Pt3Ni5Si4 in P3m1, #156, +2.25% biaxial strain in the (10-10) plane
functional: PET-OMat-S (machine-learned potential)
volume per atom: 13.1 Å³/atom